crystal & space group & case & functional & remark & result & experiment \\
\hline
monoclinic GeAs2Te4 & Cm & - & r²SCAN+rVV10 & - & density 6.30 g/cm^3; ΔE vs. competing phases 18 meV per atom; crystal binding energy relative to isolated atoms 2.89 eV per atom & GeAs2Te4 (trigonal, R-3m): density 6.26 g/cm³ (X-ray density) \\
tetragonal Be2PtS3 & P-4m2 & - & G0W0 with the Bethe-Salpeter equation (from r²SCAN) & estimated for the indirect exciton, with the direct one at 2.46 eV & computed G0W0+BSE optical gap 2.15 eV & - \\
orthorhombic PtTe8 & Fmmm & - & r²SCAN, from the optical spectrum & - & intraband plasma energy ħω_p 2.55 eV & - \\
rhombohedral LiCuO2 & R-3m & - & r²SCAN+U & - & atomic volume 8.5 Å³/atom & - \\
Zr2TiS3Cl3 & Pmmn & - & r²SCAN+rVV10 & - & formation energy from the elements -1.93 eV per atom & - \\
SiC & Pm-3n & (110) surface & r2SCAN & - & ionization potential (IP) 5.78 eV & SiC (cubic, F-43m): ionisation energy 7 eV (photoemission threshold) \\
orthorhombic RbAgCu2Cl4 & I222 & - & HSEsol & - & computed smallest direct gap 4.19 eV; bandgap calculated with spin–orbit coupling (SOC) 3.35 eV; density 3.70 g/cm^3; ΔE vs. competing phases 11 meV per atom & - \\
monoclinic InAl4As5 & P2_1 & - & r²SCAN+rVV10 & - & formation energy from the elements -0.56 eV per atom & - \\
monoclinic Ga2Te3(010) slab & Cc & - & r²SCAN+rVV10 & - & ionization potential (IP) 5.09 eV & - \\
trigonal Ba2Ni2Ag(0001) slab & P-3m1 & spin-unpolarized & r2SCAN & - & specific surface energy 0.22 J/m² & - \\
rock salt TiC & Fm-3m & spin-orbit: if heavy & anisotropic Eliashberg theory in r²SCAN & - & anisotropic Eliashberg Tc (r2SCAN, with any spin-orbit correction) 0.0 K & - \\
half-Heusler NbIrGe & F-43m & - & r²SCAN with the gap of HSE06, with independent particles & - & k (film, λ = 365 nm) 2.75; Re(ñ) of the film at 365 nm 4.10 & - \\